Crystal & Symmetry & Method & Bulk modulus [GPa] \\
\hline
W4Ni5Pt3 & P2 & r2SCAN & 288 \\
Ca3Mg3Te2O12 & R3 & r2SCAN+rVV10 & 116 \\
Tl6HgMoP8O16F16 & C2/m & r2SCAN+rVV10 & 20 \\
LaNi6Ge4 & P-6m2 & r2SCAN & 155 \\